PBEsol on HSE06 geometries predicts that W at an interstitial site (Wᵢ) in α-aluminum oxide (#167) (net charge +2, spin quantum number 1, approx. S₆ local symmetry) has an integrated spin density summed over all Al sites of 0.08 electrons, an integrated spin density summed over all O sites of 0.56 electrons and an integrated spin density summed over all W sites of 1.36 electrons.